Calculated properties

Compound  System  Method  Bader charge of Mo (ground state) [e]  Bader charge of Mo (with the core hole, counting its charge) [e]
pristine molybdenum (110) substrate  surface Mo atom (bonded to H and 10 Mo, and to 2 C and Ru of the adsorbate; 0.3 Å above the adsorbate-free surface's top heavy atom) beside intact adsorbed RuCpEt(CO)2, coverage = 0.89/nm2  r²SCAN on r²SCAN+rVV10 geometries  0.49  0.03